Calculated properties

We ran PBE on a Ga substitutional on Sc (GaSc) in YSc<sub>2</sub>InN<sub>4</sub> [#139] (1/8 substitution) and found that its computed largest eigenvalue gap in the neighborhood of the Fermi level is 0.858 eV and its computed electronic gap between occupied and empty levels is 0.858 eV.
When a (110)-oriented surface of Ta<sub>3</sub>Ti [#225] (film thickness 9.3 Å) is calculated with PBE, the work function Φ is 4.67 eV.
We ran PBE on a (11-20)-oriented surface of PtTe [#166] (film thickness 4.0 Å) and found that its near-Fermi-level density of states (DOS, window half-width ≈ 0.2 eV) is 0.702 states/eV per atom.
When YErNi<sub>2</sub>Sb<sub>2</sub> [#115] is calculated with PBEsol, the near-Fermi-level density of states (DOS, window half-width ≈ 0.4 eV) is 1.132 states/eV per atom, the spin polarisation near the Fermi level is -66.31 %, the largest atomic spin magnetic moment is 2.632 μ_B and the formation energy referenced to the F-43m phases of ErNiSb and YNiSb is 1.936 meV/atom.
We ran PBEsol on Bi<sub>2</sub>ScAlO<sub>6</sub> [#87] and found that its mean atomic volume is 11.7 Å³ per atom.
When Na3AsS4 [I-43m] is calculated with PBEsol, the mean atomic volume is 21.3 Å³ per atom.
When a (110)-oriented surface of AlGaAs<sub>2</sub> [#123] (film thickness 10.7 Å) is calculated with PBE, the mean nearest-neighbour (NN) spacing is 2.591 Å, the geometric slab thickness excluding atomic radii is 8.307 Å and the shortest nearest-neighbor distance is 2.559 Å.
We ran PBE on neutral H in an interstitial position (H<sub>i</sub>) in Si<sub>6</sub>GeC<sub>5</sub> [#157] (36-atom simulation cell) and found that its maximum change in position of a host atom is 0.053 Å.
When Cu2In2STeSe2 [C2] is calculated with PBE+U (remark: doubtful: the gap is so narrow that the bands may be inverted), the directional harmonic mean hole mass ⟨1/m<sub>h</sub>*⟩⁻¹ is 0.116 m_0.
We ran PBE+D3(BJ) on a neutral O interstitial in PtTe2 [P-3m1] (27-atom cell) and found that its near-Fermi-level density of states (DOS, window half-width ≈ 0.4 eV) is 0.354 states/eV per atom.
When PdIr<sub>3</sub>Si<sub>4</sub> [#6] is calculated with PBEsol, the near-Fermi-level density of states (DOS, window half-width ≈ 0.4 eV) is 0.237 states/eV per atom.
We ran PBEsol on a neutral Nb vacancy (VNb) in Ba<sub>2</sub>CaPbNb<sub>4</sub>O<sub>12</sub> [#69] (40-atom simulation cell) and found that its near-Fermi-level density of states (DOS, window half-width ≈ 0.4 eV) is 0.154 states/eV per atom.